vdW-DF gives a (10-10)-oriented AlGeO₃ surface (space group P-31m) (4.2 Å film) (remark: doubtful: it includes the strain energy of another functional's geometry) a surface energy of 1.40 J/m^2.
PBEsol gives a (11-20)-oriented HgZn₂S₃ surface (space group R3m) (7.8 Å film) a surface energy of 0.32 J/m^2.
r2SCAN predicts that the (100) surface of MgH2OCl2 (space group Pnma) (13.2 Å film) has a surface energy of 0.27 J/m^2.
SevenNet-l3i5 (machine-learned potential) gives the (11-20) surface of Ru5Ni3 (space group P3m1) (5.3 Å film) a surface energy of 2.80 J/m^2.
HSE06 gives a (010)-oriented Ag₂Cu₃In surface (space group Cm) (4.6 Å film) (remark: doubtful: it includes the strain energy of another functional's geometry) a surface energy of 0.99 J/m^2.
PBEsol predicts that the (100) surface of TiNbSb (space group I4mm) (8.8 Å film) has a surface energy of 1.93 J/m^2.
r2SCAN predicts that a (010)-oriented Ga₆PAs₅ surface (space group Cm) (17.9 Å film) has a surface energy of 0.73 J/m^2.
r2SCAN gives a (110)-oriented Co₃CuAl₄ surface (space group P4/mmm) (8.0 Å film) a surface energy of 2.14 J/m^2.
PBEsol gives a (100)-oriented SrPtAuSn₂ surface (space group P4/nmm) (4.7 Å film) a surface energy of 0.75 J/m^2.
PET-MAD-S 1.6+D3(BJ) (machine-learned potential) gives a (010)-oriented Ba₃Al₂Ge₄ surface (space group C2/m) (6.5 Å film) a surface energy of 0.89 J/m^2.
SevenNet-l3i5 (machine-learned potential) predicts that a (100)-oriented RbLi₂F₃ surface (space group Immm) (9.6 Å film) has a surface energy of 0.37 J/m^2.
HSE06 gives the (110) surface of CaCuBi (space group F-43m) (4.7 Å film) (remark: doubtful: it includes the strain energy of another functional's geometry) a surface energy of 0.69 J/m^2.